Simulation summary

compound, space group, case, method, remark, ²⁹Si Fermi contact term [MHz], ²⁹Si anisotropic hyperfine parameter b (with A∥ = a + 2b) [MHz]
diamond cubic Si, Fd-3m, "interstitial Hf, charge +1, spin 3/2, about Td symmetry, nucleus: Si with 4 Si at 2.34 to 2.36 Å, 4.54 Å from the atom with the most spin, mean of 12 alike", PBEsol on HSE06 geometries, the isotropic part lacks core polarization, -7.00, -0.10
4H-SiC, -, "carbon–silicon divacancy, 4H polytype, charge +1, spin 3/2, on the hexagonal site of C and the hexagonal site of Si, about C3v symmetry, nucleus: Si with 3 C at 1.86 to 1.87 Å, 3.27 Å from the atom with the most spin, mean of 3 alike", DD-PBE0 on HSE06 geometries, a state with opposed spins is lower; not HSE06's ground state; the isotropic part lacks core polarization, -1.37, -0.42
beta-Si₃N₄, -, "N self-interstitial, charge 0, spin 1/2, about Cs symmetry, nucleus: Si with 4 N at 1.68 to 1.71 Å, 1.68 Å from the atom with the most spin", HSE06, the isotropic part lacks core polarization, 17.6, -1.13